Q: What does r2SCAN-D4//ωB97X-D3(BJ) give for the gas-phase ReCl5 + SiH2I2 ligand-exchange product complex before dissociation into ReCl4I and SiH2ClI (multiplicity = 3) (remark: not checked against measurements; strong spin-orbit coupling is left out)?
A: The ΔH(298 K) relative to separated reactants is -36.1 kJ mol⁻¹.

Q: What does r2SCAN-D4//ωB97X-D3(BJ) give for an intermediate of the gas-phase ligand exchange Ir(acac)(cod) + AlCl3 → Ir(cod)Cl + Al(acac)Cl2 (singlet, with both the old and the new bonds; acac: acetylacetonate, cod: 1,5-cyclooctadiene) (remark: not checked against measurements)?
A: The ΔH(298 K) relative to separated reactants is -136.4 kJ mol⁻¹.

Q: What does r2SCAN-D4//ωB97X-D3(BJ) give for the AlCl3·CH3C(O)OH adduct preceding gas-phase protolysis to Al(CH3C(O)O)Cl2 and HCl (S = 0) (remark: not checked against measurements)?
A: The ΔH(298 K) relative to separated reactants is -155.3 kJ mol⁻¹.

Task: estimate the PW6B95-D3(BJ)//ωB97X-D3(BJ) result for the pre-reaction complex of the gas-phase protolysis Ta(OH)2F3 + H2O → Ta(OH)3F2 + HF (S = 0) (remark: not checked against measurements).
Answer: ΔH(298 K) relative to separated reactants -69.2 kJ mol⁻¹

Task: estimate the r2SCAN-D4//ωB97X-D3(BJ) result for the pre-reaction complex of the gas-phase protolysis Hf(NH2)I3 + NH3 → Hf(NH2)2I2 + HI (S = 0) (remark: not checked against measurements).
Answer: ΔH(298 K) relative to separated reactants -86.0 kJ mol⁻¹

Task: estimate the PBE0-D3(BJ)//ωB97X-D3(BJ) result for the prereaction complex for the ligand exchange MoF5(g) + SiH2Cl2(g) → MoHF4(g) + SiHCl2F(g) (in the doublet electronic state) (remark: not checked against measurements).
Answer: ΔH(298 K) relative to separated reactants -27.8 kJ mol⁻¹

Task: estimate the PW6B95-D3(BJ)//ωB97X-D3(BJ) result for the reactant complex of the gas-phase abstraction Rh(EtCp)(cod) + H → Rh(cyclo[C(CH2CH2)CHCHCHCH])(cod) + H2 (doublet; cod: 1,5-cyclooctadiene) (remark: not checked against measurements).
Answer: ΔH(298 K) relative to separated reactants -82.6 kJ mol⁻¹

Q: What does PW6B95-D3(BJ)//ωB97X-D3(BJ) give for the product complex of the gas-phase ligand exchange Hf(N(CH3)2)3Cp + Al(CH3)3 → Hf(N(CH3)2)2(CH3)Cp + Al(N(CH3)2)(CH3)2 (S = 0) (remark: not checked against measurements)?
A: The ΔH(298 K) relative to separated reactants is -136.8 kJ mol⁻¹.

Task: estimate the PW6B95-D3(BJ)//ωB97X-D3(BJ) result for the reactant complex of the gas-phase abstraction Nb((CH3)3CN)(N(CH3)2)3 + CH3 → Nb(CH3C(CH2)(CH3)N)(N(CH3)2)3 + CH4 (in the doublet electronic state) (remark: not checked against measurements).
Answer: ΔH(298 K) relative to separated reactants -4.8 kJ mol⁻¹

Task: estimate the ωB97M-V//ωB97X-D3(BJ) result for the gas-phase RhCl3 + SiH2I2 ligand-exchange product complex before dissociation into RhCl2I and SiH2ClI (S = 0) (remark: not checked against measurements; a ground state's spin is unsure).
Answer: ΔH(298 K) relative to separated reactants -153.5 kJ mol⁻¹

Q: What does PW6B95-D3(BJ)//ωB97X-D3(BJ) give for the product complex of the gas-phase protolysis Ru(acac)3 + HCl → Ru(acac)2Cl + Hacac (doublet; Hacac: acetylacetone (enol), acac: acetylacetonate) (remark: not checked against measurements)?
A: The ΔH(298 K) relative to separated reactants is -39.1 kJ mol⁻¹.

Task: estimate the r2SCAN-D4//ωB97X-D3(BJ) result for the reactant complex of the gas-phase protolysis SiHCl2OH + H2O → SiCl2(OH)2 + H2 (singlet) (remark: not checked against measurements).
Answer: ΔH(298 K) relative to separated reactants -30.7 kJ mol⁻¹

Task: estimate the r2SCAN-D4//ωB97X-D3(BJ) result for the product complex of the gas-phase silylation Co(acac)2 + Si2H6 → Co(SiH3)(acac) + SiH3OC(CH3)(CHC(CH3)(O)) (quartet; acac: acetylacetonate) (remark: not checked against measurements).
Answer: ΔH(298 K) relative to separated reactants 47.0 kJ mol⁻¹

Q: What does PBE0-D3(BJ)//ωB97X-D3(BJ) give for the product complex of the gas-phase protolysis RhCp(CO)2 + PH3 → Rh(PH2)(CO)2 + CpH (S = 0) (remark: not checked against measurements)?
A: The ΔH(298 K) relative to separated reactants is 32.9 kJ mol⁻¹.

Task: estimate the ωB97M-V//ωB97X-D3(BJ) result for the Ti(CH3)Cl3·(CH3)3CNH2 adduct preceding gas-phase protolysis to Ti((CH3)3CNH)Cl3 and CH4 (S = 0) (remark: not checked against measurements).
Answer: ΔH(298 K) relative to separated reactants -57.9 kJ mol⁻¹

Task: estimate the PW6B95-D3(BJ)//ωB97X-D3(BJ) result for the product complex of the gas-phase ligand exchange InH(CH3)2 + AlH3 → InH2(CH3) + AlH2(CH3) (singlet) (remark: not checked against measurements).
Answer: ΔH(298 K) relative to separated reactants -145.3 kJ mol⁻¹

Task: estimate the PBE0-D3(BJ)//ωB97X-D3(BJ) result for the reactant complex of the gas-phase oxidative addition MoHCp(CO)2 + SiH2Cl2 → MoH2(SiHCl2)Cp(CO)2 (S = 0) (remark: not checked against measurements).
Answer: ΔH(298 K) relative to separated reactants -81.1 kJ mol⁻¹

Q: What does r2SCAN-D4//ωB97X-D3(BJ) give for the reactant complex of the gas-phase ligand exchange Sb(N(CH3)2)3 + BH3 → SbH(N(CH3)2)2 + BH2N(CH3)2 (S = 0) (remark: not checked against measurements)?
A: The ΔH(298 K) relative to separated reactants is -161.0 kJ mol⁻¹.

Task: estimate the r2SCAN-D4//ωB97X-D3(BJ) result for the pre-reaction complex of the gas-phase protolysis MoBr4 + H2O2 → Mo(OOH)Br3 + HBr (multiplicity = 3) (remark: not checked against measurements).
Answer: ΔH(298 K) relative to separated reactants -53.7 kJ mol⁻¹

Task: estimate the PW6B95-D3(BJ)//ωB97X-D3(BJ) result for the reactant complex of the gas-phase ligand exchange Mo((CH3)3CN)2(N(CH3)2)2 + SiH2Cl2 → MoH((CH3)3CN)2(N(CH3)2) + SiHCl2N(CH3)2 (S = 0) (remark: not checked against measurements).
Answer: ΔH(298 K) relative to separated reactants -39.7 kJ mol⁻¹

Q: What does ωB97M-V//ωB97X-D3(BJ) give for the product complex of the gas-phase protolysis YCp3 + HCl → YCp2Cl + CpH (S = 0) (remark: not checked against measurements)?
A: The ΔH(298 K) relative to separated reactants is -106.6 kJ mol⁻¹.

Q: What does ωB97M-V//ωB97X-D3(BJ) give for the product complex of the gas-phase protolysis Hf(N(CH3)2)4 + H2O2 → Hf(N(CH3)2)3(OOH) + HN(CH3)2 (singlet) (remark: not checked against measurements)?
A: The ΔH(298 K) relative to separated reactants is -159.8 kJ mol⁻¹.

Q: What does PBE0-D3(BJ)//ωB97X-D3(BJ) give for the reactant complex of the gas-phase ligand exchange Ir(EtCp)(cod) + AlH3 → IrH(cod) + AlH2(EtCp) (singlet; cod: 1,5-cyclooctadiene) (remark: not checked against measurements)?
A: The ΔH(298 K) relative to separated reactants is -67.2 kJ mol⁻¹.

Q: What does PW6B95-D3(BJ)//ωB97X-D3(BJ) give for the reactant complex of the gas-phase protolysis MoH2(EtCp)2 + CH3OH → MoH2(CH3O)(EtCp) + EtCpH (singlet; EtCpH: 1-ethylcyclopentadiene) (remark: not checked against measurements)?
A: The ΔH(298 K) relative to separated reactants is -27.6 kJ mol⁻¹.

Q: What does PBE0-D3(BJ)//ωB97X-D3(BJ) give for the pre-reaction complex of the gas-phase protolysis WO(OH)3Cl + H2O → WO(OH)4 + HCl (S = 0) (remark: not checked against measurements)?
A: The ΔH(298 K) relative to separated reactants is -49.1 kJ mol⁻¹.

Q: What does ωB97M-V//ωB97X-D3(BJ) give for the reactant complex of the gas-phase ligand exchange Ni(CH2CHCH2)2 + Ga(CH3)3 → Ni(CH2CHCH2)(CH3) + Ga(CH2CHCH2)(CH3)2 (singlet) (remark: not checked against measurements)?
A: The ΔH(298 K) relative to separated reactants is -20.5 kJ mol⁻¹.

Q: What does PW6B95-D3(BJ)//ωB97X-D3(BJ) give for the reactant complex of the gas-phase reaction CoCp(CO)2 + Si(OH)(OSiH3)3 → Co(OH)(CO)2 + Si(OSiH3)3(cyclo[CHCHCHCHCH]) (singlet; second reactant: a molecular model of a lone silanol; surface modeled: silica) (remark: not checked against measurements)?
A: The ΔH(298 K) relative to separated reactants is -33.2 kJ mol⁻¹.

Q: What does ωB97M-V//ωB97X-D3(BJ) give for a ligand-exchange intermediate for TiI4(g) + Ga(CH3)3(g) → Ti(CH3)I3(g) + Ga(CH3)2I(g) (singlet state, old and new bonds both present) (remark: not checked against measurements)?
A: The ΔH(298 K) relative to separated reactants is 4.6 kJ mol⁻¹.

Q: What does PBE0-D3(BJ)//ωB97X-D3(BJ) give for the pre-reaction complex of the gas-phase protolysis W(OH)2Cl3 + H2O → W(OH)3Cl2 + HCl (in the doublet electronic state) (remark: not checked against measurements; strong spin-orbit coupling is left out)?
A: The ΔH(298 K) relative to separated reactants is -63.4 kJ mol⁻¹.

Q: What does PW6B95-D3(BJ)//ωB97X-D3(BJ) give for an intermediate of the gas-phase ligand exchange ReF6 + AlH(CH3)2 → ReHF5 + Al(CH3)2F (doublet, with both the old and the new bonds) (remark: not checked against measurements; strong spin-orbit coupling is left out)?
A: The ΔH(298 K) relative to separated reactants is -143.1 kJ mol⁻¹.

Task: estimate the PW6B95-D3(BJ)//ωB97X-D3(BJ) result for an intermediate of the gas-phase ligand exchange Rh(acac)(cod) + Al(CH3)2Cl → Rh(cod)Cl + Al(acac)(CH3)2 (singlet, with both the old and the new bonds; acac: acetylacetonate, cod: 1,5-cyclooctadiene) (remark: not checked against measurements).
Answer: ΔH(298 K) relative to separated reactants -104.7 kJ mol⁻¹

Task: estimate the r2SCAN-D4//ωB97X-D3(BJ) result for the reactant complex of the gas-phase protolysis WOF4 + (CH3)3CNH2 → WO((CH3)3CNH)F3 + HF (singlet) (remark: not checked against measurements).
Answer: ΔH(298 K) relative to separated reactants -114.2 kJ mol⁻¹